Q: What does r²SCAN+D3(BJ) give for a sheet of WTaS4 (Pm, monoclinic) (2-layer)?
A: The mean distance to the nearest neighbour is 2.421 Å, the height between the outermost atoms is 9.212 Å and the mean spacing of the layers is 6.086 Å.

Q: What does r2SCAN meta-GGA give for the (001) surface plane of pyrite-type copper disulfide (8.6-Å-thick slab)?
A: The mean distance to the nearest neighbour is 2.147 Å, the distance between the film's outermost nuclei is 7.014 Å and the shortest distance between two atoms is 2.023 Å.

Q: What does DFT (PBEsol) give for the (100) surface plane of C54 titanium disilicide (4.8-Å-thick slab)?
A: The mean distance to the nearest neighbour is 2.452 Å, the distance between the film's outermost nuclei is 3.459 Å and the shortest distance between two atoms is 2.431 Å.

Q: What does DFT (PBEsol) give for the (100) surface plane of Hg4MgTe5 (I-4m2, tetragonal) (6.9-Å-thick slab)?
A: The mean distance to the nearest neighbour is 2.772 Å, the distance between the film's outermost nuclei is 5.111 Å and the shortest distance between two atoms is 2.735 Å.

Task: estimate the DFT (PBE) result for the (11-20) surface plane of Mg4SeTe3 (P3m1, trigonal) (9.0-Å-thick slab).
Answer: mean distance to the nearest neighbour 2.679 Å, distance between the film's outermost nuclei 7.390 Å and shortest distance between two atoms 2.501 Å

Task: estimate the DFT (PBE) result for the (010) surface plane of TiTaO4 (Cmmm, orthorhombic) (10.2-Å-thick slab).
Answer: mean distance to the nearest neighbour 1.966 Å, distance between the film's outermost nuclei 9.438 Å and shortest distance between two atoms 1.869 Å

Q: What does DFT (PBE) give for the (110) surface plane of Tc2NbTa (Fm-3m, cubic) (6.8-Å-thick slab)?
A: The mean distance to the nearest neighbour is 2.695 Å, the distance between the film's outermost nuclei is 4.450 Å and the shortest distance between two atoms is 2.662 Å.

Task: estimate the DFT-LDA result for the (11-20) surface plane of Al5P4As (R3m, rhombohedral) (5.8-Å-thick slab).
Answer: mean distance to the nearest neighbour 2.340 Å, distance between the film's outermost nuclei 4.485 Å and shortest distance between two atoms 2.310 Å